Calculated properties

We ran r²SCAN on HfNb2Re3 (space group P4/mmm, #123) and found that its mean atoms-in-molecules (AIM) basin volume for Hf is 12.5 Å3, its mean atoms-in-molecules (AIM) basin volume for Nb is 12.8 Å3 and its mean atoms-in-molecules (AIM) basin volume for Re is 20.5 Å3.
When KCuZrSe3 (space group Cmcm, #63) is calculated with r²SCAN, the mean atoms-in-molecules (AIM) basin volume for K is 21.0 Å3, the mean atoms-in-molecules (AIM) basin volume for Cu is 13.8 Å3, the mean atoms-in-molecules (AIM) basin volume for Zr is 13.5 Å3 and the mean atoms-in-molecules (AIM) basin volume for Se is 32.6 Å3.
We ran r²SCAN on YTi2Pd8 (space group C2/m, #12) and found that its mean atoms-in-molecules (AIM) basin volume for Y is 13.4 Å3, its mean atoms-in-molecules (AIM) basin volume for Ti is 9.5 Å3 and its mean atoms-in-molecules (AIM) basin volume for Pd is 17.9 Å3.
When ZrMn11B (space group P1, #1) is calculated with r²SCAN, the mean atoms-in-molecules (AIM) basin volume for Zr is 15.6 Å3, the mean atoms-in-molecules (AIM) basin volume for Mn is 13.9 Å3 and the mean atoms-in-molecules (AIM) basin volume for B is 12.7 Å3.
We ran r²SCAN on Sc2Ni2Ga (space group Cmmm, #65) and found that its mean atoms-in-molecules (AIM) basin volume for Sc is 11.2 Å3, its mean atoms-in-molecules (AIM) basin volume for Ni is 17.2 Å3 and its mean atoms-in-molecules (AIM) basin volume for Ga is 23.5 Å3.
When C8H10N2OS (space group P-1, #2) is calculated with r²SCAN+rVV10, the mean atoms-in-molecules (AIM) basin volume for C is 9.9 Å3, the mean atoms-in-molecules (AIM) basin volume for H is 5.3 Å3, the mean atoms-in-molecules (AIM) basin volume for O is 14.4 Å3, the mean atoms-in-molecules (AIM) basin volume for N is 14.5 Å3 and the mean atoms-in-molecules (AIM) basin volume for S is 30.6 Å3.
When Sr2MnPt4Ge3 (space group P-4m2, #115) is calculated with r²SCAN, the mean atoms-in-molecules (AIM) basin volume for Sr is 17.6 Å3, the mean atoms-in-molecules (AIM) basin volume for Mn is 13.2 Å3, the mean atoms-in-molecules (AIM) basin volume for Pt is 24.8 Å3 and the mean atoms-in-molecules (AIM) basin volume for Ge is 16.6 Å3.
When monoclinic Pb3(PO4)2 (space group C2/c) is calculated with r²SCAN+rVV10, the mean atoms-in-molecules (AIM) basin volume for Pb is 20.2 Å3, the mean atoms-in-molecules (AIM) basin volume for P is 2.8 Å3 and the mean atoms-in-molecules (AIM) basin volume for O is 14.0 Å3.
We ran r²SCAN on TbAgSn (space group P63mc, #186) and found that its mean atoms-in-molecules (AIM) basin volume for Tb is 18.6 Å3, its mean atoms-in-molecules (AIM) basin volume for Ag is 23.6 Å3 and its mean atoms-in-molecules (AIM) basin volume for Sn is 29.2 Å3.
When Y2ScIn (space group P21/m, #11) is calculated with r²SCAN, the mean atoms-in-molecules (AIM) basin volume for Y is 21.7 Å3, the mean atoms-in-molecules (AIM) basin volume for Sc is 25.3 Å3 and the mean atoms-in-molecules (AIM) basin volume for In is 43.2 Å3.
We ran r²SCAN on SrNiP (space group P213) and found that its mean atoms-in-molecules (AIM) basin volume for Sr is 18.5 Å3, its mean atoms-in-molecules (AIM) basin volume for Ni is 16.6 Å3 and its mean atoms-in-molecules (AIM) basin volume for P is 23.3 Å3.
We ran r²SCAN+rVV10 on C22H28I2N4Ni (space group P-1) and found that its mean atoms-in-molecules (AIM) basin volume for N is 11.4 Å3, its mean atoms-in-molecules (AIM) basin volume for H is 6.8 Å3, its mean atoms-in-molecules (AIM) basin volume for Ni is 13.4 Å3, its mean atoms-in-molecules (AIM) basin volume for C is 9.9 Å3 and its mean atoms-in-molecules (AIM) basin volume for I is 46.3 Å3.
When Ba2SmCu3O6 (space group P4/mmm, #123) is calculated with r²SCAN+U, the mean atoms-in-molecules (AIM) basin volume for Ba is 23.7 Å3, the mean atoms-in-molecules (AIM) basin volume for Sm is 14.3 Å3, the mean atoms-in-molecules (AIM) basin volume for Cu is 13.9 Å3 and the mean atoms-in-molecules (AIM) basin volume for O is 12.6 Å3.
When Y2NiIr (space group Amm2, #38) is calculated with r²SCAN, the mean atoms-in-molecules (AIM) basin volume for Y is 16.0 Å3, the mean atoms-in-molecules (AIM) basin volume for Ni is 21.9 Å3 and the mean atoms-in-molecules (AIM) basin volume for Ir is 29.5 Å3.
We ran r²SCAN on La2CuIn (space group Fm-3m, #225) and found that its mean atoms-in-molecules (AIM) basin volume for La is 25.7 Å3, its mean atoms-in-molecules (AIM) basin volume for Cu is 26.4 Å3 and its mean atoms-in-molecules (AIM) basin volume for In is 35.7 Å3.
When Hf3PdPt2Zn2Al (space group Amm2, #38) is calculated with r²SCAN, the mean atoms-in-molecules (AIM) basin volume for Hf is 13.6 Å3, the mean atoms-in-molecules (AIM) basin volume for Pd is 23.2 Å3, the mean atoms-in-molecules (AIM) basin volume for Pt is 26.0 Å3, the mean atoms-in-molecules (AIM) basin volume for Zn is 14.7 Å3 and the mean atoms-in-molecules (AIM) basin volume for Al is 8.4 Å3.
We ran r²SCAN on Y2HfAu6 (space group C2/m) and found that its mean atoms-in-molecules (AIM) basin volume for Y is 14.1 Å3, its mean atoms-in-molecules (AIM) basin volume for Hf is 13.8 Å3 and its mean atoms-in-molecules (AIM) basin volume for Au is 23.5 Å3.
We ran r²SCAN on La2RuAl (space group P63cm) and found that its mean atoms-in-molecules (AIM) basin volume for La is 24.5 Å3, its mean atoms-in-molecules (AIM) basin volume for Ru is 28.6 Å3 and its mean atoms-in-molecules (AIM) basin volume for Al is 20.2 Å3.
We ran r²SCAN on La5PtGe2 (space group Pbam, #55) and found that its mean atoms-in-molecules (AIM) basin volume for La is 25.8 Å3, its mean atoms-in-molecules (AIM) basin volume for Pt is 36.1 Å3 and its mean atoms-in-molecules (AIM) basin volume for Ge is 36.3 Å3.
When C5H6AgClN2O4 (space group P-1) is calculated with r²SCAN+rVV10, the mean atoms-in-molecules (AIM) basin volume for Ag is 21.0 Å3, the mean atoms-in-molecules (AIM) basin volume for C is 9.9 Å3, the mean atoms-in-molecules (AIM) basin volume for O is 16.5 Å3, the mean atoms-in-molecules (AIM) basin volume for N is 12.6 Å3, the mean atoms-in-molecules (AIM) basin volume for H is 5.3 Å3 and the mean atoms-in-molecules (AIM) basin volume for Cl is 5.5 Å3.
When Rb2NaCmF6 (space group I4/m) is calculated with r²SCAN, the mean atoms-in-molecules (AIM) basin volume for Rb is 26.1 Å3, the mean atoms-in-molecules (AIM) basin volume for Na is 7.9 Å3, the average QTAIM atomic volume of Cm is 17.3 Å3 and the mean atoms-in-molecules (AIM) basin volume for F is 17.2 Å3.
When Ti6GaC (space group R-3, #148) is calculated with r²SCAN, the mean atoms-in-molecules (AIM) basin volume for Ti is 14.4 Å3, the mean atoms-in-molecules (AIM) basin volume for Ga is 23.7 Å3 and the mean atoms-in-molecules (AIM) basin volume for C is 14.1 Å3.
When Lu2Cu2O2SeS (space group P4mm, #99) is calculated with r²SCAN, the mean atoms-in-molecules (AIM) basin volume for Lu is 12.8 Å3, the mean atoms-in-molecules (AIM) basin volume for Cu is 12.5 Å3, the mean atoms-in-molecules (AIM) basin volume for O is 11.8 Å3, the mean atoms-in-molecules (AIM) basin volume for Se is 25.8 Å3 and the mean atoms-in-molecules (AIM) basin volume for S is 21.6 Å3.
When Cu2Au2Zn3 (space group R-3m, #166) is calculated with r²SCAN, the mean atoms-in-molecules (AIM) basin volume for Cu is 12.2 Å3, the mean atoms-in-molecules (AIM) basin volume for Au is 19.8 Å3 and the mean atoms-in-molecules (AIM) basin volume for Zn is 12.0 Å3.